Calculated properties

## transition state of the gas-phase ligand metathesis of MoO<sub>2</sub>Br<sub>2</sub> with Si<sub>2</sub>H<sub>6</sub> yielding MoH(O)<sub>2</sub>Br and SiH<sub>3</sub>SiH<sub>2</sub>Br, on the singlet surface
ωB97X-D3(BJ) results
absolute value of the imaginary frequency: 208 cm-1
bond length d_Mo–Si of the additional bond between the two reacting species: 3.20 Å
Mayer bond index of the additional Mo–Si bond joining the two reactants: 0.20
sum of Hirshfeld charges on the atoms of the first reactant: -0.05 e

## TS of the silylation SiH<sub>3</sub>N(CH<sub>3</sub>)<sub>2</sub>(g) + Si<sub>2</sub>H<sub>6</sub>(g) → CH<sub>3</sub>N(CH<sub>3</sub>)SiH<sub>2</sub>SiH<sub>3</sub>(g) + SiH<sub>4</sub>(g), on the singlet surface
ωB97X-D3(BJ) results
absolute value of the imaginary frequency: 310 cm-1
interatomic distance of the additional Si···Si contact between the reactants: 2.54 Å
silicon–silicon Mayer bond order for the additional bond joining the two reactants: 0.45
sum of Hirshfeld charges on the atoms of the first reactant: 0.02 e

## gas-phase insertion TS for MoOCl<sub>3</sub> + SiH<sub>2</sub> → MoO(SiH<sub>2</sub>Cl)Cl<sub>2</sub>, doublet path, step 2 of 2
ωB97X-D3(BJ) results
absolute value of the imaginary frequency: 126 cm-1
sum of Hirshfeld charges on the atoms of the first reactant: -0.15 e
spin density summed over the first reactant's atoms: 0.98

## TS of the silylation SiHCl<sub>3</sub>(g) + SiH<sub>2</sub>Cl<sub>2</sub>(g) → SiHCl<sub>2</sub>SiHCl<sub>2</sub>(g) + HCl(g), on the singlet surface
ωB97X-D3(BJ) results
absolute value of the imaginary frequency: 1036 cm-1
bond length d_Si–H of the additional bond between the two reacting species: 1.69 Å
Mayer bond index of the additional Si–H bond joining the two reactants: 0.29
sum of Hirshfeld charges on the atoms of the first reactant: -0.12 e

## transition state of the gas-phase abstraction Ir(MeCp)(cod) + OH → Ir(cyclo[CH2CH2CHCHCH2CHCHCH])(MeCp) + H2O, doublet path; cod: 1,5-cyclooctadiene
ωB97X-D3(BJ) results
absolute value of the imaginary frequency: 645 cm-1
sum of Hirshfeld charges on the atoms of the first reactant: 0.14 e
spin density summed over the first reactant's atoms: 0.31

## the transition state of the gas-phase protolysis WF6 + HI → WF5I + HF, singlet path
ωB97X-D3(BJ) results
absolute value of the imaginary frequency: 804 cm-1
sum of Hirshfeld charges on the atoms of the first reactant: -0.12 e

## transition state for the gas-phase abstraction reaction AlH(CH<sub>3</sub>)<sub>2</sub> + Cl → AlH(CH<sub>2</sub>)(CH<sub>3</sub>) + HCl, on the doublet potential energy surface
ωB97X-D3(BJ) results
absolute value of the imaginary frequency: 151 cm-1
bond length d_Al–Cl of the additional bond between the two reacting species: 2.65 Å
Mayer bond index of the additional Al–Cl bond joining the two reactants: 0.32
sum of Hirshfeld charges on the atoms of the first reactant: 0.03 e
spin density summed over the first reactant's atoms: 0.89

## TS for gas-phase activation of H<sub>2</sub>O by RhCl(CO) via oxidative addition to form RhH(OH)Cl(CO), on the singlet surface
ωB97X-D3(BJ) results
absolute value of the imaginary frequency: 1014 cm-1
sum of Hirshfeld charges on the atoms of the first reactant: 0.13 e

## transition state of the gas-phase abstraction Pt(MeCp)(CH3)3 + OH → Pt(cyclo[C(CH2)CHCHCHCH])(CH3)3 + H2O, on the doublet potential energy surface
ωB97X-D3(BJ) results
absolute value of the imaginary frequency: 827 cm-1
sum of Hirshfeld charges on the atoms of the first reactant: 0.11 e
spin density summed over the first reactant's atoms: 0.35

## transition state of the gas-phase reaction MoH2Cp2 + Si(OH)(NH2)3 → MoH2(OSi(NH2)3)Cp + CpH, singlet path; second reactant: a molecular model of a silanol on nitride; surface modeled: silicon nitride
ωB97X-D3(BJ) results
absolute value of the imaginary frequency: 1343 cm-1
sum of Hirshfeld charges on the atoms of the first reactant: 0.14 e

## transition state of the gas-phase ligand exchange Ru(C2H5)Cp(CO)2 + SiH2Cl2 → RuHCp(CO)2 + SiHCl2CH2CH3, on the singlet surface
ωB97X-D3(BJ) results
absolute value of the imaginary frequency: 186 cm-1
bond length d_Ru–Si of the additional bond between the two reacting species: 2.41 Å
Mayer bond index of the additional Ru–Si bond joining the two reactants: 0.56
sum of Hirshfeld charges on the atoms of the first reactant: 0.24 e

## transition state for the gas-phase abstraction reaction SiH<sub>3</sub>N(CH<sub>3</sub>)<sub>2</sub> + H → SiH<sub>3</sub>N(CH<sub>2</sub>)(CH<sub>3</sub>) + H<sub>2</sub>, on the doublet potential energy surface
ωB97X-D3(BJ) results
absolute value of the imaginary frequency: 1278 cm-1
sum of Hirshfeld charges on the atoms of the first reactant: 0.07 e
spin density summed over the first reactant's atoms: 0.52

## transition state of the gas-phase protolysis Ir(Me-amd)(CO)2 + N2H4 → Ir(NH2NH)(CO)2 + HMe-amd, singlet path; HMe-amd: N,N'-dimethylacetamidine, Me-amd: N,N'-dimethylacetamidinate
ωB97X-D3(BJ) results
absolute value of the imaginary frequency: 1082 cm-1
sum of Hirshfeld charges on the atoms of the first reactant: -0.04 e

## Zn(C<sub>2</sub>H<sub>5</sub>)<sub>2</sub> + HI → Zn(C<sub>2</sub>H<sub>5</sub>)I + C<sub>2</sub>H<sub>6</sub> protolysis transition state in the gas phase, on the singlet surface
ωB97X-D3(BJ) results
absolute value of the imaginary frequency: 772 cm-1
bond length d_Zn–H of the additional bond between the two reacting species: 1.88 Å
Mayer bond index of the additional Zn–H bond joining the two reactants: 0.13
sum of Hirshfeld charges on the atoms of the first reactant: 0.11 e

## transition state of the gas-phase reaction MoOF4 + Si(OH)(CH3)(OSiH3)2 → Mo(OSi(CH3)(OSiH3)2)(OH)F4, singlet path; second reactant: a molecular model of a silanol beside a methyl; surface modeled: a low-k organosilicate
ωB97X-D3(BJ) results
absolute value of the imaginary frequency: 1367 cm-1
sum of Hirshfeld charges on the atoms of the first reactant: 0.05 e

## TS of the silylation SiH<sub>2</sub>Cl<sub>2</sub>(g) + Si<sub>2</sub>Cl<sub>6</sub>(g) → SiH<sub>2</sub>ClSiCl<sub>3</sub>(g) + SiCl<sub>4</sub>(g), on the singlet surface
ωB97X-D3(BJ) results
absolute value of the imaginary frequency: 165 cm-1
bond length d_Si–Cl of the additional bond between the two reacting species: 3.02 Å
Mayer bond index of the additional Si–Cl bond joining the two reactants: 0.13
sum of Hirshfeld charges on the atoms of the first reactant: 0.12 e